DFT-r2SCAN gives Mg4Ag5Sn [P4/mmm, #123] a position of the reflectivity dip of 670 nm and a reflectance R(λ_dip) of 74 %.

DFT-r2SCAN predicts that Y2NiIr3P4 [P-4m2, #115] has a position of the reflectivity dip of 520 nm and a reflectance R(λ_dip) of 37 %.